DFT results

Q: What does r²SCAN give for a neutral Ni vacancy in Sr3Ni4Sb4 (I-42m) (33-atom cell)?
A: The mean outward shift of the defect site's first shell of neighbours is 0.031 Å and the largest shift of a host atom is 0.273 Å.

Task: estimate the r²SCAN result for a neutral Rh-on-La antisite in CaLaRh2 (P4/mmm) (32-atom cell).
Answer: mean outward shift of the defect site's first shell of neighbours -0.164 Å and largest shift of a host atom 0.211 Å